DFT results

DFT (LDA) run on Cs2NaCrF6 (Fm-3m), neutral Cs vacancy, 40-atom cell, from the pure elements (remark: doubtful: it includes the strain energy of another functional's geometry) finished: formation energy = 4.30 eV
SG4 run on As1 P2 Pd3 Sr2 (Immm), neutral vacancy on the Pd sublattice (site 2 of 4), 32-atom cell, from the pure elements (remark: doubtful: it includes the strain energy of another functional's geometry) finished: formation energy = 1.41 eV
DFT-PBEsol run on VAgAl2 (P4/mmm), neutral Al-on-Ag antisite, 32-atom cell, from the pure elements finished: formation energy = 0.78 eV
optB86b-vdW run on Rh2 Ru1 (I4/mmm), neutral vacancy on the Rh sublattice, 27-atom cell, Ru-rich (remark: doubtful: it includes the strain energy of another functional's geometry) finished: formation energy = 2.68 eV
DFT-PBEsol run on Hf1 In2 Pd1 (P4/mmm), neutral In-on-Pd antisite defect, 32-atom cell, from the pure elements finished: formation energy = 2.13 eV
PET-OMat-S (machine-learned potential) run on Al1 Co5 (P6̄2m), neutral vacancy on the Co sublattice (next to 2 Al and 10 Co), 36-atom cell, Al-rich finished: formation energy = 1.41 eV
hybrid DFT (HSE06) run on Al6 As1 P3 Sb2 (P3m1), neutral Sb-on-As antisite defect, 48-atom cell, from the pure elements finished: formation energy = 0.95 eV
mBEEF run on Al9 Mg5 (R3̄m), neutral vacancy on the Al sublattice (site 3 of 3), 56-atom cell, Mg-rich (remark: doubtful: it includes the strain energy of another functional's geometry) finished: formation energy = 0.67 eV
DFT-PBEsol run on Au1 Ba3 Ca1 (Pm3̄m), neutral interstitial Ba, 35-atom cell, from the pure elements (remark: doubtful: a label or description may not fit the structure that was computed) finished: formation energy = -0.08 eV
HSE06+D3(BJ) run on Bi2 S4 Sr3 Te2 (R3̄m), neutral vacancy on the S sublattice (next to 6 Sr), 33-atom cell, from the pure elements (remark: doubtful: it includes the strain energy of another functional's geometry) finished: formation energy = 5.58 eV
MACE-MPA-0 (machine-learned potential) run on Mo4STe7 (P1), neutral Te vacancy (site 7 of 7), 24-atom cell, from the pure elements (remark: doubtful: it includes the strain energy of another functional's geometry) finished: formation energy = 2.03 eV
hybrid DFT (HSE06) run on Mo1 Ni3 (Pm3̄n), neutral vacancy on the Mo sublattice, 32-atom cell, Ni-rich (remark: doubtful: it includes the strain energy of another functional's geometry) finished: formation energy = 3.09 eV
hybrid DFT (HSE06) run on langasite Ba₃Fe₃Si₂TaO₁₄, neutral Ta-on-Fe antisite defect, 46-atom cell, from the pure elements (remark: not the ground state; doubtful: it includes the strain energy of another functional's geometry) finished: formation energy = -2.68 eV
MS0 run on Cd1 Cl6 Na2 Sn1 (R3), neutral Cu interstitial, 30-atom cell, from the pure elements (remark: doubtful: it includes the strain energy of another functional's geometry) finished: formation energy = 2.21 eV
hybrid DFT (HSE06) run on YZr5Zn6 (Immm), neutral Zn-on-Zr antisite (site 2 of 3), 24-atom cell, from the pure elements (remark: doubtful: it includes the strain energy of another functional's geometry) finished: formation energy = 0.89 eV
optB88-vdW run on Cd2 S1 Se2 Zn1 (Pm), neutral vacancy on the Cd sublattice (site 1 of 4), 48-atom cell, from the pure elements (remark: doubtful: it includes the strain energy of another functional's geometry) finished: formation energy = 2.90 eV